Simulation summary

DD-PBE0 run on self-trapped holes (a peroxide at charge +2) in amorphous InGaZnO4 (cooled at 270 K/ps), around an O site at the top of the valence band (atoms within a few Å), original neighbours Zn 1.94 Å, Zn 1.99 Å, Zn 2.00 Å, In 2.22 Å, Fermi energy at the conduction-band minimum, against the pristine film (remark: a learned potential made the glass; not checked against measurements, and a related check on crystals missed; one site in one model) finished: defect formation energy, q = +2 = 3.38 eV
DFT-HSE06 run on H interstitial at Si3N4/polar Al0.25Ga0.75N interfaces, 5.7 Å into the amorphous Si3N4 from interface 2, the N face, (000-1), of Al0.25Ga0.75N against Si3N4, bonded to 1 N at charge +1, bonded to 1 Si at charge -1, Fermi level at the VBM of Al0.25Ga0.75N, against H2 molecules (remark: one site in one model; its rebonding leaves an atom further out short of a bond; the H stays a proton, with its electrons on the stack's own atoms; not checked against measurements) finished: formation energy (q = 0) = 2.23 eV
HISS run on Pt on Si's site near the interface of pseudomorphic Si0.75Ge0.25 on Si(001), 1.9 Å into the Si from interface 1, at a site bonded to 4 Si, Fermi level at the VBM of Si0.75Ge0.25, against fcc Pt and Si (remark: one site in one model; a hybrid's energy for a metal is a doubtful reference; not checked against measurements) finished: formation energy (q = +2) = 0.64 eV, formation energy (q = +1) = 0.45 eV, formation energy (q = 0) = 0.57 eV, formation energy (q = -1) = 1.33 eV, formation energy (q = -2) = 2.53 eV
r2SCAN+rVV10//rev-vdW-DF2 run on adsorbed SiH2I on the mixed Co/Si-terminated (100) surface of CoSi with an ethylcyclopentadienyl (EtCp) precoverage of 1.9 per nm², 1.56 nm² surface supercell (remark: the same calculation in rev-vdW-DF2 missed its lab check on clean surfaces; the slab's lower magnetic state isn't used) finished: formation energy relative to SiH4(g), HI(g) and H2(g) = -3.05 eV
r2SCAN+rVV10//rev-vdW-DF2 run on CHC(C)CC adsorbed on Al/Ru-terminated RuAl(110) (remark: the same calculation in rev-vdW-DF2 missed its lab check; the slab's lower magnetic state isn't used) finished: ΔE_form (ref. CH4(g) and H2(g)) = 8.14 eV
RPBE//rev-vdW-DF2 run on cyclo[C(CHCH2)CHCHCHCH] adsorbed on Rh(100) (remark: the same calculation in rev-vdW-DF2 missed its lab check) finished: ΔE_form (ref. CH4(g) and H2(g)) = 7.20 eV
HISS run on C on Si's site near the interface of SiO2 on 4H-SiC(11-20), 2.0 Å into the amorphous SiO2 from interface 2, at a site bonded to 1 C + 3 O, Fermi level at the VBM of 4H-SiC, against graphite and Si (remark: one site in one model; not checked against measurements) finished: formation energy (q = +1) = 5.32 eV, formation energy (q = 0) = 6.86 eV
HISS run on O vacancy near the interface of orthorhombic Hf0.5Zr0.5O2(100) on amorphous Al2O3, 5.1 Å into the amorphous Al2O3 from interface 2, at a site bonded to 3 Al, Fermi level at the VBM of orthorhombic Hf0.5Zr0.5O2, against O2 molecules (remark: one site in one model; a lower structure may be missing; not checked against measurements) finished: formation energy (q = +2) = -1.12 eV
RPBE//rev-vdW-DF2 run on SiH3 adsorbed on Si-terminated IrSi(011) (axes b < a < c) precovered with 2.5 CH2CHCH2 per nm², 1.57 nm² cell (remark: the same calculation in rev-vdW-DF2 missed its lab check on clean surfaces) finished: ΔE_form (ref. SiH4(g) and H2(g)) = -0.76 eV
DFT-HSE06 run on substitutional Cl at the O site in a-InGaZnO with In:Ga:Zn = 3:2:1, O position, pre-defect bond distances (Å): 1.89 (Ga), 1.94 (Zn), 2.18 (In), 2.49 (In), E_C − E_F = 0, ref. ½Cl2 and ½O2 (remark: a learned potential made the glass; not checked against measurements; one site in one model; includes a lasting rearrangement of the glass) finished: defect formation energy, q = +1 = 1.94 eV
RPBE//rev-vdW-DF2 run on atomic H on Si-terminated NiSi2(111) with 7.8 H per nm² preadsorbed, 1.15 nm² surface supercell (remark: the same calculation in rev-vdW-DF2 missed its lab check on clean surfaces) finished: formation energy E_f with respect to gaseous H2 = 0.20 eV, E_ads − E_ads(clean surface), positive if weaker = 0.42 eV
rev-vdW-DF2 run on CHN(CH)CHCHN adsorbed on Co/Si-terminated CoSi2(110) (remark: this method missed its lab check) finished: formation energy relative to CH4(g), NH3(g) and H2(g) = 5.37 eV
DD-PBE0 run on substitutional F at the O site in a-InGaZnO with In:Ga:Zn = 10:1:1, original site bonds O–Ga 1.83 Å, O–Zn 1.94 Å, O–In 2.13 Å, E_F = E_CBM, chemical potentials from ½F2 and ½O2 (remark: a learned potential made the glass; not checked against measurements; one site in one model; may include the glass's own relaxation; includes a lasting rearrangement of the glass) finished: defect formation energy, q = +1 = -1.65 eV
DFT-r2SCAN run on O interstitial near the amorphous Al2O3/amorphous In3GaZn2O8 interface, 2.9 Å into the amorphous Al2O3 from interface 2, bonded to 2 Al + 1 In at charge +2, bonded to 2 Al + 1 Zn at charge -2, Fermi level at the VBM of amorphous In3GaZn2O8, against O2 molecules (remark: one site in one model; its depth differs with its charge; not checked against measurements) finished: formation energy (q = -1) = 1.99 eV
optB88-vdW//rev-vdW-DF2 run on OH on the Al/Co-terminated (110) surface of CoAl at an initial O coverage of 13.2 atoms nm⁻², 0.91 nm² surface supercell (remark: the same calculation in rev-vdW-DF2 missed its lab check on clean surfaces; the surface itself rearranges; the layer rearranges into a higher form than its reference, and a lower one may exist; an adsorbed state may be short-lived; may include a further rebuilding of the surface) finished: ΔE_form (ref. H2O(g) and H2(g)) = -1.84 eV, E_ads − E_ads(clean surface), positive if weaker = -0.91 eV
optB88-vdW//rev-vdW-DF2 run on CH3C(O)CHC(CH2)O adsorbed on the Al-terminated NiAl(100) surface (remark: the same calculation in rev-vdW-DF2 missed its lab check) finished: formation energy relative to CH4(g), H2O(g) and H2(g) = 1.13 eV
RPBE//rev-vdW-DF2 run on iridium adatom on Ir(111) with preadsorbed nitrogen at an areal density of 5.8 N atoms/nm², 1.03 nm² surface supercell (remark: the same calculation in rev-vdW-DF2 missed its lab check on clean surfaces) finished: formation energy referenced to solid Ir = 1.80 eV, E_ads − E_ads(clean surface), positive if weaker = 0.09 eV
DFT-HSE06 run on oxygen vacancy near the interface between HfO2 and Ga-terminated GaAs(001), 2.3 Å into the amorphous HfO2 from interface 2, the lower cation-terminated (001) face of GaAs against HfO2, at a site bonded to 3 Hf, Fermi level at the VBM of GaAs, against O2 molecules (remark: one site in one model; the defect moves or rebonds away from this site; a charge may be bound only by the small cell; not checked against measurements) finished: formation energy (q = +1) = 4.47 eV
HISS run on Ga on Si's site near the interface of amorphous SiO2 on amorphous InGaZnO4, 0.1 Å into the amorphous SiO2 from interface 1, at a site bonded to 4 O, Fermi level at the VBM of amorphous InGaZnO4, against α-Ga and Si (remark: one site in one model; a hybrid's energy for a metal is a doubtful reference; not checked against measurements) finished: formation energy (q = 0) = 5.29 eV, formation energy (q = -1) = 6.77 eV
optB88-vdW//rev-vdW-DF2 run on CHOH/Ru(0001) (methylcyclopentadienyl precoverage 1.9 nm⁻²), 1.59 nm² surface supercell (remark: the same calculation in rev-vdW-DF2 missed its lab check on clean surfaces; an adsorbed state may be short-lived) finished: formation energy relative to CH4(g), H2O(g) and H2(g) = 1.21 eV
rev-vdW-DF2 run on Al(C2H5)F adsorbed on the Al-terminated Ni2Al3(10-11) surface (remark: this method missed its lab check) finished: formation energy (reference phases: Al(s), CH4(g), HF(g), H2(g)) = -1.13 eV
HISS run on In interstitial near the amorphous HfO2/amorphous In3GaZn2O8 interface, 6.2 Å into the amorphous In3GaZn2O8 from interface 2, bonded to 6 O at charge +3, Fermi level at the VBM of amorphous In3GaZn2O8, against tetragonal In (remark: one site in one model; includes a wider rearrangement of the stack; the defect moves or rebonds away from this site; not converged with the cell's size; a hybrid's energy for a metal is a doubtful reference; not checked against measurements) finished: formation energy (q = +3) = -8.58 eV
DFT-r2SCAN run on V_Ga near the interface of HfO2 with the (0001) face of GaN, 4.2 Å into the GaN from interface 2, the N face, (000-1), of GaN against HfO2, at a site bonded to 4 N, Fermi level at the VBM of GaN, against α-Ga (remark: one site in one model; the defect moves or rebonds away from this site; includes a wider rearrangement of the stack; not checked against measurements) finished: formation energy (q = +3) = 5.38 eV
RPBE//rev-vdW-DF2 run on atomic H adsorbed on Mo(321) precovered with 1.2 C6H6 per nm², 1.67 nm² cell (remark: the same calculation in rev-vdW-DF2 missed its lab check on clean surfaces) finished: formation energy E_f with respect to gaseous H2 = -0.70 eV
DFT-r2SCAN run on O vacancy near the interface of orthorhombic HfO2(100) on amorphous Al2O3, 0.1 Å into the amorphous Al2O3 from interface 2, at a site bonded to 2 Al + 2 Hf, Fermi level at the VBM of orthorhombic HfO2, against O2 molecules (remark: one site in one model; not checked against measurements) finished: formation energy (q = +1) = 2.67 eV, formation energy (q = 0) = 6.06 eV, formation energy (q = -1) = 10.56 eV, formation energy (q = -2) = 15.26 eV
rev-vdW-DF2 run on CH3CH adsorbed on Al/Cu-terminated η2-CuAl(001) (axes b < c < a) (remark: this method missed its lab check) finished: ΔE_form (ref. CH4(g) and H2(g)) = 1.37 eV
HISS run on N on O's site in amorphous Ga-Zn oxide (Ga:Zn = 2:1), at an O site originally bonded to Ga at 1.80 Å, Ga at 1.84 Å, Zn at 2.13 Å, Fermi level at the conduction band minimum, against ½N2 and ½O2 (remark: a learned potential made the glass; not checked against measurements, and a related check on crystals missed; one site in one model) finished: defect formation energy, q = +1 = 6.32 eV, defect formation energy, q = -1 = 2.65 eV
DFT-r2SCAN run on Al vacancy near the interface of pseudomorphic Al0.25Ga0.75N on GaN(0001), 3.5 Å into the Al0.25Ga0.75N from interface 2, the N face, (000-1), of GaN against Al0.25Ga0.75N, at a site bonded to 4 N, Fermi level at the VBM of GaN, against fcc Al (remark: one site in one model; not checked against measurements) finished: formation energy (q = 0) = 9.36 eV, formation energy (q = -1) = 10.29 eV, formation energy (q = -2) = 11.59 eV, formation energy (q = -3) = 13.28 eV
DFT-r2SCAN run on oxygen vacancy near the interface between Al2O3 and Ga-terminated GaAs(001), 0.1 Å into the amorphous Al2O3 from interface 2, the lower cation-terminated (001) face of GaAs against Al2O3, at a site bonded to 1 Al + 2 Ga, Fermi level at the VBM of GaAs, against O2 molecules (remark: one site in one model; not checked against measurements) finished: formation energy (q = +1) = 4.79 eV, formation energy (q = 0) = 4.37 eV, formation energy (q = -1) = 5.55 eV, formation energy (q = -2) = 6.94 eV
r2SCAN+rVV10//rev-vdW-DF2 run on cyclo[CH(SiCl)CHCHCHCH] adsorbed on Si-terminated HfSi(210) (axes b < c < a) (remark: the same calculation in rev-vdW-DF2 missed its lab check) finished: formation energy ΔE_f with respect to gaseous HCl, SiH4, CH4 and H2 = 4.06 eV
DFT-HSE06 run on interstitial O near the interface of SiO2 on Si(110), 9.3 Å into the Si from interface 1, bonded to 2 Si at charge 0, Fermi level at the VBM of Si, against O2 molecules (remark: one site in one model; not checked against measurements) finished: formation energy (q = 0) = -2.58 eV
DFT-r2SCAN run on O interstitial near the amorphous La2O3/amorphous SiO2 interface, 2.0 Å into the amorphous SiO2 from interface 1, bonded to 1 La + 1 O + 1 Si at charge 0, bonded to 2 Si at charge -2, Fermi level at the VBM of amorphous La2O3, against O2 molecules (remark: one site in one model; not converged with the cell's size; not checked against measurements) finished: formation energy (q = 0) = 1.12 eV